formula & space group & theory & result \\
\hline
Nb3Mo2 & I4/mmm & DFT (r2SCAN) & enthalpy of formation -0.12 eV atom⁻¹ \\
BeMg$_4$Si$_{10}$O$_{25}$ & Cc & DFT (r2SCAN) & mass per unit volume 2.43 g/cm^3; signed distance to the hull of all other phases (positive above) 41 meV/atom \\